Computed values

Compound  Space group  System  Theory  Remark  Hall carrier concentration n_H at 295 K (from the magnitude of the mean R_H) [×10²² cm⁻³]  μ_H(295 K) per nm of mean free path [cm²/(V s)]
LuPtGa  Pnma, No. 62  r2SCAN structure, axes b < a < c  r2SCAN + Boltzmann transport with a constant mean free path  this method missed its lab check; the bands' parts of the mean Hall coefficient nearly cancel, so unequal scattering could change even its sign; so anisotropic that a polycrystal's value can lie far from the mean  10.3  0.426
IrTe2 (iridium ditelluride)  C2/m, No. 12  r2SCAN structure, axes b < c < a  r2SCAN + Boltzmann transport with a constant mean free path  this method missed its lab check; so anisotropic that a polycrystal's value can lie far from the mean  1.82  0.598
La3MgBi5  P63/mcm  r2SCAN structure  HSE06 + Boltzmann transport with a constant mean free path  the same calculation in r2SCAN missed its lab check; without dispersion, so weakly bound layers or chains may lie too far apart  1.24  1.63
L12 LaPd3  -  r2SCAN structure  r2SCAN + Boltzmann transport with a constant mean free path  this method missed its lab check  5.25  0.628